crystal	case	theory	remark	result
aqueous cleavage of the B-O bond of B(OH)F-OSi(OH)3 (a cluster model of borosilicate glass) by F⁻ with NH4⁺	3 further explicit waters, etchant at 1 mol/L, its parts already together, associative path	LC-ωPBE-D3(BJ)/SMD//B3LYP-D4	this method missed its lab check; no saddle was found, so a constrained structure stands in for it	G_rel of the 3rd TS (B-O bond-breaking step, T = 25 °C, zero at isolated reactants) 56.8 kJ/mol
CHNH on Al-terminated Ni2Al3(10-11)	-	r2SCAN+rVV10//rev-vdW-DF2	the same calculation in rev-vdW-DF2 missed its lab check	formation energy referenced to gas-phase CH4, NH3 and H2 0.19 eV